DFT results

* C3H8MgN2O6 [P2_12_12_1]: r²SCAN+rVV10 m*_DOS (electrons) 10 m₀, Nc at 300 K 8.3e+20 cm⁻³, gap to the next-higher conduction band 0.00 eV, mh* 10 m₀, m*_DOS,h 13 m₀, effective density of states in the valence band at 300 K 1.2e+21 cm⁻³